DFT results

Compound  Space group  Theory  Result
tetragonal Ni$_9$NbAs$_2$  #123  r2SCAN  shortest Ni–As distance 2.51 angstrom; shortest Nb–Ni distance 2.53 angstrom; distance between nearest nickel atoms 2.53 angstrom
orthorhombic AlCaB$_{14}$  #74  r2SCAN  distance between nearest boron atoms 1.75 angstrom; shortest Al–B distance 2.10 angstrom; shortest Ca–B distance 2.51 angstrom